formula & space group & case & theory & result \\
\hline
ordered MnSe$_{0.5}$Te$_{0.5}$ & R3m & on the lattice of Zn2SeTe & PBE & mean distance to the closest neighbouring atom 2.535 Å; mean distance between the manganese site and the 4 closest atoms 2.590 Å \\
WHfS$_{4}$ & P$\bar{3}$m1 & on the lattice of WMoS4 & PBE+D3(BJ) & mean distance to the closest neighbouring atom 2.438 Å; mean distance between the hafnium site and the 6 closest atoms 2.473 Å \\
Mn$_{2}$CoNiP$_{2}$ & P2$_{1}$/m & +3% shear strain between [001] and [010] & PBEsol & mean distance to the closest neighbouring atom 2.218 Å; min. Ni–1NN distance 2.171 Å; maximum first-shell Ni–neighbour separation r$_{max}$ 2.734 Å \\
AuLi2AsTe4 & P-42m & -2.4% biaxial strain in the (110) plane, other dimensions held & PBEsol & mean distance to the closest neighbouring atom 2.628 Å; min. Au–1NN distance 2.652 Å; maximum first-shell Au–neighbour separation r$_{max}$ 2.671 Å \\
HfS3 & - & sheet, on the lattice of TiS3 & PBEsol & mean distance to the closest neighbouring atom 2.319 Å; separation of the outermost nuclei along the surface normal 6.012 Å; mean distance between the hafnium site and the 8 closest atoms 2.562 Å \\
Ca$_{2}$Cd$_{2}$SbAsI$_{2}$ & Fmm2 & +2.4% shear strain between [001] and [100] & PBE & mean distance to the closest neighbouring atom 2.799 Å; min. As–1NN distance 2.568 Å; maximum first-shell As–neighbour separation r$_{max}$ 2.863 Å \\
Mg2ZnPb2 & P2/c & on the lattice of Mg2ZnSn2 & PBEsol & mean distance to the closest neighbouring atom 2.743 Å; mean distance between the lead site and the 9 closest atoms 3.145 Å \\
Ag$_{2}$Tl$_{2}$AsCl & Pmn2$_{1}$ & +2% uniaxial strain along [001], other dimensions held & PBE & mean distance to the closest neighbouring atom 2.705 Å; min. Ag–1NN distance 2.433 Å; maximum first-shell Ag–neighbour separation r$_{max}$ 2.745 Å \\